First-principles data

Formula & Space group & Functional & Electron effective mass m_e* at 6° from a [m₀] & m_e* at 16° from [111] [m₀] & Electron effective mass at 30° from the b axis [m₀] \\
\hline
KS6Br & No. 2 & r2SCAN+rVV10 & 0.55 & 2.3 & 5.5 \\